A (1 0 0) slab of BaAuAgGe2 (space group I-4m2) (9.1 Å thick film) was studied in PBEsol, where its surface energy equals 0.84 J/m2.
Within GLLB-SC, a sheet of SiTe2 is found to have a computed maximum bandgap in the neighbourhood of the Fermi energy of 2.781 eV and a computed ε(lowest unoccupied) − ε(highest occupied) of 2.781 eV.
NdP (space group Fm-3m) was studied in mTASK, where its computed band gap equals 0.20 eV.
Within PET-OMat-S (machine-learned potential), a (1 0 1) slab of FePt2 (space group I4_1/amd) (7.6 Å thick film) is found to have a surface energy of 2.28 J/m2.